crystal & symmetry & system & functional & theoretical band gap [eV] \\
\hline
NbLaBa2O6 & C2/m & -1% [100] uniaxial strain & mBJ & 4.08 \\